Within DFT (r2SCAN), RhSn2 (No. 140) ((001)-plane biaxial strain: -1%) is found to have a mean density of states in a window of roughly ±0.2 eV centred on EF of 0.382 states/eV per atom, a ΔE vs. the undeformed cell of 2.930 meV per atom and a direction-averaged in-plane stress σip (positive for tension) of -2.385 GPa.